* CrPSe2S2 in #12, at 600 K: r2SCAN+rVV10 cubic forces at classical thermal displacements percent of harmonic 23, four phonon percent of heat carrying phonons scattering 10, tunnelling percent of conductivity 3
* Fe2WO6 in #60, at 300 K: r2SCAN+U cubic forces at classical thermal displacements percent of harmonic 15, four phonon percent of heat carrying phonons scattering 6, tunnelling percent of conductivity 13
* cubic GaN, at 300 K: r²SCAN cubic forces at classical thermal displacements percent of harmonic 15, four phonon percent of heat carrying phonons scattering 6, tunnelling percent of conductivity 1
* Sc3CrO6 in #148, at 300 K: r2SCAN+U cubic forces at classical thermal displacements percent of harmonic 13, four phonon percent of heat carrying phonons scattering 2, tunnelling percent of conductivity 4
* Al4CON2 in #121, at 300 K: r²SCAN cubic forces at classical thermal displacements percent of harmonic 12, four phonon percent of heat carrying phonons scattering 4, tunnelling percent of conductivity 0.00
* ordered Zr0.125Ti0.875N in #225, at 600 K: r²SCAN cubic forces at classical thermal displacements percent of harmonic 20, four phonon percent of heat carrying phonons scattering 27
* PdIn6Ga2O8 in Fm-3m, at 300 K: r²SCAN cubic forces at classical thermal displacements percent of harmonic 16, four phonon percent of heat carrying phonons scattering 6, tunnelling percent of conductivity 4
* CaIrO3-type MgSiO3, at 600 K: r²SCAN cubic forces at classical thermal displacements percent of harmonic 14, four phonon percent of heat carrying phonons scattering 17, tunnelling percent of conductivity 14
* NiTeO4 in #14, at 600 K: r2SCAN+U cubic forces at classical thermal displacements percent of harmonic 18, four phonon percent of heat carrying phonons scattering 8, tunnelling percent of conductivity 4
* Cu3CrS4 in #215, at 600 K: r²SCAN cubic forces at classical thermal displacements percent of harmonic 29, four phonon percent of heat carrying phonons scattering 28, tunnelling percent of conductivity 3
* ZnGaAlSe4 in I-4, at 300 K: r²SCAN cubic forces at classical thermal displacements percent of harmonic 18, four phonon percent of heat carrying phonons scattering 8, tunnelling percent of conductivity 1
* CuMnCr4Se8 in #216, at 300 K: r²SCAN cubic forces at classical thermal displacements percent of harmonic 19, four phonon percent of heat carrying phonons scattering 6, tunnelling percent of conductivity 2
* Zn4MnTe5 in #82, at 300 K: r2SCAN+rVV10 cubic forces at classical thermal displacements percent of harmonic 22, four phonon percent of heat carrying phonons scattering 21, tunnelling percent of conductivity 1
* HgIr2S4 in Fd-3m, at 300 K: r²SCAN cubic forces at classical thermal displacements percent of harmonic 13, four phonon percent of heat carrying phonons scattering 9, tunnelling percent of conductivity 3
* CoSi3P3 in #4, at 300 K: r²SCAN cubic forces at classical thermal displacements percent of harmonic 14, four phonon percent of heat carrying phonons scattering 2, tunnelling percent of conductivity 1
* BiAl2Se4 in #126, at 600 K: r2SCAN+rVV10 cubic forces at classical thermal displacements percent of harmonic 24, four phonon percent of heat carrying phonons scattering 12, tunnelling percent of conductivity 11